DFT results

When TiSnGe2O8 (Imm2) is calculated with PET-MAD-S 1.6 (machine-learned potential), the wavenumber of the lowest-lying optical phonon at the Brillouin zone centre (negative if imaginary) is 110.7 cm-1, the average lattice thermal conductivity at 300 K is 12.69 W/m·K and the Tr(κL)/3 at 300 K with zero isotopic mass variance is 12.95 W/m·K. We ran r2SCAN on monoclinic aluminium niobate and found that its wavenumber of the lowest-lying optical phonon at the Brillouin zone centre (negative if imaginary) is 124.9 cm-1, its one-third of the trace of the high-frequency dielectric tensor is 3.899 and its long-wavelength index of refraction (isotropic average) is 1.975. We ran r2SCAN on Lu3CuO6 (P-1) (uniaxial strain ε = +1% along [100]) and found that its wavenumber of the lowest-lying optical phonon at the Brillouin zone centre (negative if imaginary) is 78.89 cm-1. When NbRh2Al (P4/mmm) is calculated with PET-OMAD-S (machine-learned potential), the wavenumber of the lowest-lying optical phonon at the Brillouin zone centre (negative if imaginary) is 127.6 cm-1.